## PdSiSe (space group Pca2_1, No. 29), temperature: 900, bands: hse06, carriers: holes, doping: 19
phonons at Γ and the response to a field (r²SCAN+rVV10) results
εs (AMSET input): 27.5
effective polar optical phonon energy ħω_po: 36 meV

## TiWN2 (space group P4/mmm, No. 123)
r2SCAN results
mean atomic volume: 10 Å^3/atom